{"compound": "C15 YFe2", "space_group": "Fd-3m, No. 227", "system": "(2 1 0)-oriented surface", "method": "r2SCAN+rVV10", "electron work function [eV]": 3.23}
{"compound": "monoclinic MnTa2Se6", "space_group": "C2/m, No. 12", "method": "r2SCAN+rVV10", "volume [A^3/atom]": 22.1}
{"compound": "Sc6IrO12", "space_group": "R-3", "system": "interstitial F", "method": "r²SCAN", "remark": "with the framework broken", "binding energy of a single interstitial F atom [eV]": 0.76}
{"compound": "Cd5OS4", "space_group": "I-4m2", "method": "r2SCAN+D4", "volume [A^3/atom]": 22.9}